First-principles data

CdAu₂Al (space group P4/mmm, no. 123) was studied in DFT-r2SCAN, where its resistivity from phonons at 300 K (in the basal plane) equals 11.61 μΩ cm, its resistivity from phonons at 300 K (along c) equals 12.39 μΩ cm, its electron-phonon coupling constant λ equals 0.609 and its electrons' mean free path at 300 K equals 10.34 nm.

Within DFT-PBEsol, RuNi₃Si₈ (space group Pm3̄m, no. 221) (+0.8% (001) biaxial strain) is found to have a resistivity from phonons at 300 K (in the basal plane) of 12.72 μΩ cm, a resistivity from phonons at 300 K (along c) of 13.38 μΩ cm, an electron-phonon coupling constant λ of 0.238 and an electrons' mean free path at 300 K of 16.52 nm.

Cd₂InN (space group R3̄m, no. 166) was studied in DFT-r2SCAN, where its resistivity from phonons at 300 K (in the basal plane) equals 35.98 μΩ cm, its resistivity from phonons at 300 K (along c) equals 68.43 μΩ cm, its electron-phonon coupling constant λ equals 0.747 and its electrons' mean free path at 300 K equals 4.495 nm.

Within DFT-PBEsol, Y₃HfAl₈ (space group P3m1, no. 156) (lattice parameters set to Sc₃HfAl₈ values) is found to have a resistivity from phonons at 300 K (in the basal plane) of 28.42 μΩ cm, a resistivity from phonons at 300 K (along c) of 39.40 μΩ cm, an electron-phonon coupling constant λ of 0.300 and an electrons' mean free path at 300 K of 7.323 nm.

ZrCoGa₅ (space group P4/mmm, no. 123) was studied in DFT-r2SCAN, where its resistivity from phonons at 300 K (in the basal plane) equals 13.39 μΩ cm, its resistivity from phonons at 300 K (along c) equals 35.85 μΩ cm, its electron-phonon coupling constant λ equals 0.373 and its electrons' mean free path at 300 K equals 8.980 nm.

Within DFT-r2SCAN, ZnAl2B6 (space group P6/mmm) is found to have a resistivity from phonons at 300 K (in the basal plane) of 4.948 μΩ cm, a resistivity from phonons at 300 K (along c) of 2.716 μΩ cm, an electron-phonon coupling constant λ of 0.308 and an electrons' mean free path at 300 K of 36.51 nm.

Within DFT-PBEsol, Ti3C2 (space group R-3c) is found to have a resistivity from phonons at 300 K (in the basal plane) of 44.85 μΩ cm, a resistivity from phonons at 300 K (along c) of 69.05 μΩ cm, an electron-phonon coupling constant λ of 0.404 and an electrons' mean free path at 300 K of 3.436 nm.

Within DFT-r2SCAN, Hf₂GaN (space group R3m, no. 160) (pressure: 5 GPa) is found to have a resistivity from phonons at 300 K (in the basal plane) of 18.20 μΩ cm, a resistivity from phonons at 300 K (along c) of 35.14 μΩ cm, an electron-phonon coupling constant λ of 0.369 and an electrons' mean free path at 300 K of 7.631 nm.

Within DFT-r2SCAN, CaLa₂AlO (space group P4/mmm, no. 123) is found to have a resistivity from phonons at 300 K (in the basal plane) of 34.59 μΩ cm, a resistivity from phonons at 300 K (along c) of 45.70 μΩ cm, an electron-phonon coupling constant λ of 0.308 and an electrons' mean free path at 300 K of 6.988 nm.

Mo2Rh (space group I4/mmm) was studied in DFT-PBEsol, where its resistivity from phonons at 300 K (in the basal plane) equals 7.975 μΩ cm, its resistivity from phonons at 300 K (along c) equals 11.65 μΩ cm, its electron-phonon coupling constant λ equals 0.337 and its electrons' mean free path at 300 K equals 11.30 nm.

Ta2W2MoN5 (space group P3m1) (+0.8% uniaxial strain along [0001]) was studied in DFT-PBEsol, where its resistivity from phonons at 300 K (in the basal plane) equals 60.36 μΩ cm, its resistivity from phonons at 300 K (along c) equals 70.66 μΩ cm, its electron-phonon coupling constant λ equals 1.796 and its electrons' mean free path at 300 K equals 2.108 nm.

Within DFT-r2SCAN, dimolybdenum nitride (space group P3̄1m, no. 162) is found to have a resistivity from phonons at 300 K (in the basal plane) of 54.04 μΩ cm, a resistivity from phonons at 300 K (along c) of 61.36 μΩ cm, an electron-phonon coupling constant λ of 1.116 and an electrons' mean free path at 300 K of 2.056 nm.